Simulation summary

Compound & Symmetry & System & Theory & DOS near E_F (about ±0.4 eV) [states/eV per atom] \\
\hline
InPd2Sr2 & C2/c & Pb substituting for In, 25% Pb & optB88-vdW & 0.485 \\
W3GeSi5 & Fmm2 & In substituting for Si (next to 1 Ge, 4 Si and 5 W), 20% In & r2SCAN+SOC & 0.272 \\
Ti2RuAl3 & I-4m2 & - & GGA-PBEsol & 0.544 \\
MoN & P6_3/mmc & - & r²SCAN & 0.414 \\